Formula	Case	Functional	Remark	Activation barrier from the start of the path [eV]
SiO2(101) surface (α-cristobalite) bearing 4.9 OH/nm² as single silanols	reaction O-AlH2(NMe3)* + O3 → O-AlH(NMe3)(OOOH)* (oxidant's insertion; following O-H* + AlH3(NMe3) → O-AlH2(NMe3)* + H2; the grafted Al is bonded to one O of the surface), surface supercell of 1.63 nm²	r2SCAN+rVV10	not checked against measurements; no saddle was found; one determinant describes ozone poorly; the barrier from the intact adsorbed state is unknown	0.00